DFT results

## Li2SrSe2 [#164]
PET-OMat-S (machine-learned potential) results
B_0: 37 GPa

## HfZn2Si [#123]
HSE06 results
B_0: 116 GPa

## YHfSb [#129]
PBEsol results
B_0: 93 GPa

## Sr2MgAlIn2 [Cm]
MACE-MPA-0 (machine-learned potential) results
B_0: 32 GPa

## Zr2PtPdGa2 [P-6m2]
PET-OMAD-S (machine-learned potential) results
B_0: 131 GPa

## D022 TaPt3 [I4/mmm]
HSE06 results
B_0: 293 GPa

## LaRu2Ga3 [P6/mmm]
PET-MAD-S 1.6 (machine-learned potential) results
B_0: 115 GPa

## BaNbRhAs2 [#119]
PBEsol results
B_0: 77 GPa